Simulation summary

[r2SCAN] Ta3S2 (Aem2), (010) surface: surface energy γ = 0.22 J m⁻²